{"formula": "CdPb₃O₄", "case": "ultrathin sheet, isotropic in-plane strain of +0.8%", "xc": "HSE06@PBE", "electron affinity [eV]": 2.47}